Crystal & System & Method & Remark & Result \\
\hline
non-crystalline Ga-Zn oxide of metal composition Ga:Zn = 2:1 & O atom (of those within 4 Å) whose 1s level changes most at an O vacancy (charge 0) & HSE06 on r2SCAN geometries & such values missed their lab check; a learned potential made the glass; some sites include a lasting rearrangement of the glass & size of the quadrupole coupling C_Q of ¹⁷O (mean over 32 sites) 5.11 MHz; size of the quadrupole coupling C_Q of ¹⁷O (lowest of 32 sites) 2.17 MHz; size of the quadrupole coupling C_Q of ¹⁷O (highest of 32 sites) 7.18 MHz; scatter (1σ) of the size of the quadrupole coupling C_Q of ¹⁷O (over 32 sites) 1.11 MHz; size of the quadrupole coupling C_Q of ¹⁷O (mean over the 11 sites where it's bonded to 2 Ga and 1 Zn) 5.49 MHz; size of the quadrupole coupling C_Q of ¹⁷O (mean over the 13 sites where it's bonded to 3 Ga) 5.39 MHz \\
amorphous Al3O3N & reaction Al-N + NH3 → Al-NH2 + H-N of one molecule with one Al-N bond, at one 1.88 Å bond picked for a low transition state and for a low product, with the attacked Al bonded to 4 O and 1 N, and the leaving N to 4 Al at angles of 89°, 109° and 110° to the bond & transition-state theory on r2SCAN+rVV10 & not checked against measurements; a learned potential made the glass; other bonds change too; may be several orders of magnitude too high; the search is unsure in glasses with a metal; includes the molecule's move from another atom, where it may react more easily; the attacked bond doesn't fully break; no tunnelling or back reaction & log10 of the rate constant in s⁻¹ (once the molecule is beside the bond, 25 °C) 0.5 \\